Simulation summary

Crystal & Symmetry & Case & Theory & Average Mössbauer isomer shift with respect to the iridium-189 source [mm/s] \\
\hline
ordered Rb$_{0.5}$K$_{0.5}$OsO$_4$ & I$\bar{4}$m2 & 189Os Mössbauer spectrum & DFT (r2SCAN) & -2.59 \\